LAK with a full core hole on r2SCAN geometries gives an O atom (neighbours Ga at 1.82 Å (which has 4 O), Ga at 1.89 Å (4 O), In at 2.24 Å (6 O); 1.53 Å from the defect) at an O vacancy (charge +2; the missing O was bonded to 2 Ga and 1 Zn; nearest metals Ga at 1.9 Å, Ga at 2.0 Å, Zn at 2.7 Å, Zn at 2.8 Å and Zn at 3.2 Å) in amorphous phase of InGaZnO₄ (3 K/ps quench) (1 eV broadening, energies calibrated against the measured ZnO peak) (remark: such values missed their lab check; a learned potential made the glass) a rising-edge energy at 0.25 Mb in the O K-edge absorption spectrum of 532.36 eV, an O K-edge absorption centroid position in the 528–548 eV window of 538.59 eV, a X-ray absorption peak energy E_p (O K edge, 1st of 2 peaks) of 534.1 eV and an O K-edge NEXAFS peak energy (2nd peak out of 2) of 539.2 eV.